Crystal  Case  Theory  Remark  Emission width at 300 K (electron capture at charge -1) [eV]
4H-silicon carbide  Cd atom occupying a Si lattice site (CdSi), substitutional site 2b, coordination number 4 with C ligands, mean bond length at the site 1.89 Å  DD-RSH-CAM  -  0.42
rutile titanium dioxide  Cu atom occupying a Ti lattice site (CuTi)  hybrid DFT (HSE06)  this method missed its lab check on levels  0.64